DFT results

[r2SCAN] Tc3Ti in I4/mmm, no. 139: magnetic moment per atom = 0.00 μB per atom
[r2SCAN] PZO (PbZrO3) in Pbam, no. 55: magnetic moment per atom = 0.00 μB per atom